Task: estimate the r²SCAN result for orthorhombic TlBiO₂ in Pmm2.
Answer: magnetization M 0.00 μB per atom